PBEsol on HSE06 geometries predicts that yttrium-site copper in cubic Y2O3 [Ia-3, #206] (charge -1, spin 1/2, on the Y site with 6 O at a mean 2.28 Å, about C1 symmetry, nucleus: Cu with 4 O at 1.96 to 2.13 Å, part of the defect and with the most spin) (remark: transition-metal guests' couplings missed their lab check; the orbital term is left out, and may be large) has a ⁶³Cu anisotropic hyperfine constant b (A∥ = a + 2b) of -208 MHz.
rev-vdW-DF2//r2SCAN+rVV10 predicts that the etch step (*Ge)2(*GeBr)GeBr + Cl(g) → (*Ge)2GeBrCl + *GeBr• (Cl• breaking the Ge-Ge dimer bond) on Ge(100)-(2×1), with one Br on each dimer atom (1.28 nm² cell) (remark: r2SCAN+rVV10 missed its lab check on barriers; a barrierless path may exist; semilocal DFT tends to lower or remove radicals' barriers; without the halogen atom's spin-orbit coupling) has an energy of the transition state relative to the isolated reactants of -1.40 eV.
r2SCAN predicts that MgZnO2 (space group 26, Pmc2₁) with an Ga concentration of 6.6×10²⁰ cm⁻³ on Mg sites (3.12% of them) (ordered-alloy model without spin-orbit coupling, periodic arrangement of neutral dopant atoms, undoped bulk r2SCAN cell dimensions) (remark: not checked against measurements) has a n/ND of 1.
r2SCAN gives Mo2C [Pbcn, #60] (ζ-Fe2N-type, axis choice a < c < b, pulled along [100] under uniaxial-stress conditions) a transverse strain ε_[010] under an applied tensile strain of 1% of -0.3 %, a transverse strain ε_[010] under an applied tensile strain of 2.5% of -0.8 %, a transverse strain ε_[010] under an applied tensile strain of 5% of -1.5 %, a transverse strain ε_[010] under an applied tensile strain of 7.5% of -2.3 %, a transverse strain ε_[010] under an applied tensile strain of 10% of -3.0 % and a transverse strain ε_[010] under an applied tensile strain of 12.5% of -3.7 %.
RPBE//r2SCAN+rVV10 predicts that the ligand transfer F* + B(NMe2)3 → NMe2* + BF(NMe2)2, which hands NMe2 to a top Li atom (originally bonded to 5 F) on LiF(100) (1.18 nm² cell) (remark: not checked against measurements; a surface atom is also pulled from its site; the product has a lower form) has an energy of reaction between the separated reactants and the separated products of 2.75 eV and a desorption energy of the product molecule of -0.31 eV.
HSE06 on r2SCAN geometries gives an O atom (bonded to 1 In and 3 Zn; 1.66 Å from the defect) at interstitial H (charge -1; as a hydroxyl; nearest metals Zn at 2.4 Å, Zn at 2.4 Å, Zn at 2.7 Å, Zn at 2.7 Å and Zn at 3.0 Å) in amorphous In-Zn oxide (In:Zn = 1:5) (remark: such values missed their lab check; a learned potential made the glass; it may ionize in a larger cell; metals trap two of the electrons, and in HSE06 such forms are almost never as stable as charge +1; includes a lasting rearrangement of the glass) a ¹⁷O quadrupole coupling C_Q (eQV_zz/h) of 2.10 MHz.
HSE06 predicts that C migration by the vacancy mechanism in HfSiO4 [I41/amd] (path: the lowest for long-range travel along one line, on O's site, paired with a vacancy of O, charge -2) (remark: not checked against measurements) has a migration energy of 3.95 eV.
r2SCAN with semicore states predicts that an O atom (bonded to 2 In and 2 Zn at 1.95 to 2.25 Å) in amorphous In-Zn-O with In:Zn = 1:2 (defect-free quenched configuration #3) (remark: such values missed their lab check; a learned potential made the glass) has a ¹⁷O quadrupole coupling C_Q (eQV_zz/h) of -1.69 MHz.
rev-vdW-DF2 predicts that the band of the C-H stretch of CH bonded to two C and Ru (5 modes per cell) at the reacting site after the step RuCp2 → Ru(C5H5)* + C5H5* on uncovered (111) face of iridium (cell area 1.0 nm²) (remark: the product may have lower forms) has a mean bond distance of the stretching bonds of 1.089 angstrom.
rev-vdW-DF2 gives an ordered monolayer of the phosphonic acid C12H27O3P (R-PO(OH)2 → RPO3H* + H*, R = dodecyl, H* on a surface anion) on bare hex-La2O3(0001) (coverage 3.74 molecules nm⁻², 2 per surface cell) (remark: this kind of calculation missed its lab check; such tilts were far too large; protons moved, so the layer isn't quite the equation's product; includes a rearrangement of the surface) a mean chain tilt from the substrate normal of 48.5 degrees.
r2SCAN predicts that an added oxygen atom in amorphous Ti47N33O20 (single-cell value, topmost saddle of the optimal percolation path, neighbors Ti (1.79 Å), Ti (2.11 Å), Ti (2.13 Å)) (remark: a learned potential made the glass; no mode is imaginary here, as the unstable one also moves the host) has a frequency of the lowest of three localized O vibrations with the host held fixed of 110 1/cm, a rigid-host ν_vib(O) for the middle of the three modes of 357 1/cm and a highest of the three O vibrational frequencies with host atoms fixed of 683 1/cm.
r2SCAN predicts that an O atom (neighbours Ga at 1.81 Å (which has 4 O), Ga at 1.91 Å (5 O), In at 2.18 Å (7 O); 3.74 Å from the defect) at an O vacancy holding one H (charge -1; as H on metal; the missing O was bonded to 1 In and 2 Ga; nearest metals In at 1.7 Å, Ga at 1.9 Å, Ga at 2.4 Å, In at 3.2 Å and Ga at 3.4 Å) in amorphous In-Ga-O with In:Ga = 2:1 (remark: such values missed their lab check; a learned potential made the glass; it may ionize in a larger cell; metals trap two of the electrons, and in HSE06 such forms are almost never as stable as charge +1) has a ¹⁷O quadrupole coupling C_Q (eQV_zz/h) of 5.33 MHz and a ηQ of 0.80.
harmonic transition-state theory on optB88-vdW//rev-vdW-DF2 predicts that the reaction Rh(hfac)(CO)2* → Rh(CO)2* + hfac* on Rh(211) precovered with 5.6 CO per nm² (1.78 nm² cell, hfac: hexafluoroacetylacetonate) (remark: the same calculation in rev-vdW-DF2 missed its lab check on clean surfaces' barriers; the barrier may be too high, as the path starts above the reactants' lowest state; DFT didn't follow the whole path; may be too fast, as any rise to the separated fragments isn't counted) has a log10(k1/s⁻¹), forward step, T = 200 °C of -0.8, a log10(k1/s⁻¹), forward step, T = 300 °C of 1.7, a log10(k1/s⁻¹), forward step, T = 400 °C of 3.4 and a log₁₀ of the reaction probability per gas-surface collision at 300 °C, without blocking by the layer of 0.0.
DD-RSH-CAM gives Pb on Al's site in GaAl3P4 [P-43m] (an ordered alloy) (remark: a lower state may be missing; a further charge may be stable; this method missed its lab check) a maximum stable charge state of 1 e.
RPBE//rev-vdW-DF2 predicts that an atom of hydrogen bound to the silicon-terminated (110) face of Mo3Si already covered with 17.7 molybdenum atoms per square nanometer (surface cell area 1.35 nm²) (remark: the same calculation in rev-vdW-DF2 missed its lab check on clean surfaces) has a formation energy referenced to gas-phase H2 of -0.94 eV and a weakening of adsorption relative to the clean surface (positive if weaker) of -1.01 eV.
r2SCAN with HSE06 band edges gives B on Se's site in MgZn7Se8 [F-43m] (an ordered alloy, on the 16e site with 4 Zn neighbours at a mean 2.47 Å) (remark: the host's gap may be too narrow) a (+3/0) level relative to the valence band maximum of 0.82 eV, a (+3/0) level's depth below the conduction band minimum of 1.67 eV, a (0/-1) level relative to the valence band maximum of 1.14 eV, a (0/-1) level's depth below the conduction band minimum of 1.35 eV, a (-1/-2) level relative to the valence band maximum of 1.89 eV and a (-1/-2) level's depth below the conduction band minimum of 0.60 eV.
r2SCAN+rVV10 gives the reaction SnH3* + H* → SnH2* + H2(g) (elimination from an adsorbed fragment; the group's H leaves with the other site's H) at two bonded surface atoms (Ge-SnH3 and Ge-H) on Si(110) (rest of the surface covered with H) (1.25 nm² supercell) a dTS(H-H) for the new bond of 0.82 angstrom, a saddle-point distance R(Sn···H) of the bond broken in the reaction of 2.26 angstrom and a saddle-point distance R(Ge···H) of the bond broken in the reaction of 2.19 angstrom.
ωB97X-D3(BJ) gives the transition state for conversion of RhCl(CO)2 and CH3CH2OH into Rh(CH3CH2O)(CO)2 and HCl by homogeneous vapor-phase protonolysis (singlet reaction channel) an interatomic distance R(H-Cl) of the incipient bond of 1.53 angstrom and a H–Cl Mayer bond order (forming bond) of 0.57.
r2SCAN predicts that Be [P63/mmc, #194] (sheared along [1-100] on (0001), cell otherwise free to relax) has a volumetric strain at a shear strain of 14.9% of 0.5 %, a volumetric strain at a shear strain of 15.8% of 0.5 % and a volumetric strain at a shear strain of 17.5% of 0.5 %.
r2SCAN+rVV10//rev-vdW-DF2 predicts that SiH3N(CH3)2* → SiH2N(CH3)2* + H* on Ni/Si-terminated NiSi(111) with 1.9 (EtCp) per nm² already adsorbed (surface cell area 1.54 nm²) (remark: the same calculation in rev-vdW-DF2 missed its lab check on clean surfaces' barriers; the saddle has no imaginary mode on a rigid slab; any barrier to entering the layer is left out; the saddle is mainly another motion than the bond's breaking) has an ETS relative to the gas-phase reactant of -0.80 eV.
PBEsol on r2SCAN geometries gives a recoiling Sb atom in AlSb [F-43m] (bonded to 4 Al, 144-atom cell at 0 K, kicked along [-0.2 -1 -0.57], 29° from pointing at a bonded neighbour, on a line that passes 1.3 Å from the Al atom 2.3 Å ahead, one trajectory after a recoil of 17.2 eV) (remark: not checked against measurements) a trajectory's peak potential energy above that of the defect-free crystal of 12.12 eV.
r2SCAN predicts that substitutional As on the Ga site at the Ga core of the undissociated 60° dislocation in GaP [F-43m, #216] (Burgers vector 1/2⟨110⟩, line along ⟨110⟩, glide plane (111), core structure: glide set, with a 5/7 ring and a single period, one defect per 15.4 Å of line) (remark: this method missed its lab check in Si) has an Eb to the dislocation (Eb > 0 attractive), EF − E_VBM = 0.22 eV of 2.02 eV and an Eb to the dislocation (Eb > 0 attractive), EF − E_VBM = 1.11 eV of 2.87 eV.
r2SCAN+rVV10 predicts that the band of the Si-N stretch of NH2 bonded to Si (mixed with the motion of the slab's own bonds; 6 modes per cell) at the reacting site before the step N-MoF5* + N2H4 → N-MoF4(NHNH2)* + HF (earlier: MoF6 binds at N-H and loses F as HF; one surface proton had also moved) on β-Si3N4(0001) functionalized with NH2 at 6.0/nm² and NH at 6.0/nm² (cell area 1.5 nm²) (remark: such values missed their lab check in r2SCAN+rVV10; less sure, as it couples to atoms that were held) has a lowest harmonic frequency in the band of 858 1/cm, an ω_harm (highest mode of the band) of 895 1/cm, a harmonic frequency ω seen with the IR field perpendicular to the surface plane of 879 1/cm and a harmonic frequency ω as probed by a surface-parallel IR field of 868 1/cm.
r2SCAN predicts that Be on Ga's site next to interstitial Li in β-Ga2O3 [C2/m] (charge 0, on the Ga site with 4 O at 1.84 to 1.87 Å) has a q_Bader(O) for one atom 1.3 Å from the defect center of -1.48 e, a q_Bader(O) for one atom 2.1 Å from the defect center of -1.33 e, an average net Bader charge of 2 oxygen atoms at a distance of 2.2 Å from the defect centre of -1.43 e, an average net Bader charge of 2 oxygen atoms at a distance of 2.8 Å from the defect centre of -1.33 e, a q_Bader(Ga) for one atom 3.2 Å from the defect center of 1.96 e and a q_Bader(O) for one atom 3.5 Å from the defect center of -1.30 e.
ωB97M-V/SMD//B3LYP-D4 predicts that the aqueous-phase oxidation of GeH2(OH)-SGeH3 (a model cluster for GeS2) with H2O2 at the Ge-S bond (1 M etchant, +3 explicit H2O, multi-step oxidation) (remark: this method missed its lab check) has a Gibbs energy of the first intermediate relative to the separated reactants (with the bond whole after the oxidant has split, 25 °C) of -50.7 kJ/mol and a ΔG(separated reactants → TS2) at 25 °C with 2 H transfers in TS2 of -45.1 kJ mol⁻¹.
r2SCAN predicts that (111) cleavage of InAs [F-43m, #216] (complementary In- and As-terminated surfaces, initial interplanar distance 2.65 Å at the cleavage plane) (remark: not checked against measurements) has a σ_max of the rigid traction–separation curve of 13.0 GPa and a crack opening at the maximum of the traction–separation curve of 0.6 angstrom.
HSE06 predicts that a pair made of aluminum-site germanium and nitrogen-site sulfur in AlN (charge -1, spin 1/2, about Cs symmetry, nucleus: S with 3 Al at 2.18 to 2.20 Å and 1 Ge at 2.52 Å, part of the defect, 2.52 Å from the atom with the most spin) has a spin-up minus spin-down electron count in the atom's Voronoi cell of 0.129 electrons, an integrated s spin density inside the atomic PAW sphere of 0.016 electrons, a site-projected net spin of p character (PAW sphere) of 0.035 electrons and a d-orbital spin population in the atom's PAW sphere of 0.019 electrons.
r2SCAN molecular dynamics gives the recoil ejection of F from the surface of fluorinated (-111) facet of m-ZrO2 carrying 18.0 F per nm² (F sitting 0.86 Å below the top atom, 2-fold coordinated to substrate Zr, one run after a 8.146 eV kick straight out along the normal, lateral cell area 1.33 nm², 0 K) a largest force drawing F back toward the surface of 3.82 eV/Å, a height gained by the fluorine atom at the force maximum of 0.63 angstrom, an outgoing angle θ_out measured from the normal as the F gets clear of the surface of 15 degrees, a lateral KE of the ejected F as it comes clear of 0.10 eV, a slab kinetic energy as the F atom clears the surface of 0.62 eV and a maximum atomic displacement in the slab as the F atom clears the surface of 0.68 angstrom.
r2SCAN on HSE06 geometries predicts that a pair made of an aluminum substitutional and a nitrogen substitutional in cubic diamond (C) (charge +1, spin 1/2, about Cs symmetry, nucleus: Al with 1 N at 1.76 Å and 3 C at 1.76 to 1.80 Å, part of the defect, 1.79 Å from the atom with the most spin) (remark: probably depends on the cell's size; the isotropic part lacks core polarization) has a ²⁷Al isotropic hyperfine coupling constant of -17.9 MHz and an axial part b of the aluminum-27 hyperfine interaction (A∥ = A_iso + 2b) of 15.7 MHz.
r2SCAN+rVV10 predicts that the reaction Si-H + NH3 → Si-NH2 + H2 of one molecule with one Si-H bond in amorphous silicon nitride with excess silicon and 13 at.% incorporated H (SiN:H, simulated as Si52N56H16) (at one 1.48 Å bond picked as typical, with the attacked Si bonded to H at 1.48, N at 1.75, N at 1.76 and Si at 2.25 Å, and the leaving H to 1 Si) (remark: not checked against measurements; the glass is a bond-switching model) has an energy of the unreacted molecule adjacent to the bond vs. the isolated molecule and guest-free glass of -0.41 eV.
r2SCAN predicts that V_O with added S near the a-SiO2/a-InGaZnO4 interface (depth in a-SiO2 = 1.6 Å, relative to interface 1) (remark: one site in one model; shallow levels aren't counted) has a stable defect charge from VBM to CBM of amorphous InGaZnO4 of 0.00 e.
PBEsol gives the band of the Si-O stretch of OH bonded to Si (mixed with the bend of OH bonded to Si; motion of the slab's own bonds; the higher in wavenumber of 2 such; one mode per cell) at the reacting site before the step O-H* + SiMe3(NEt2) → O-SiMe2(NEt2)* + CH4 on amorphous SiO2 slab bearing 4.1 OH per square nanometer of surface (cell area 1.5 nm²) (remark: one small patch, and a learned potential made the glass) a mean bond distance of the stretching bonds of 1.602 angstrom.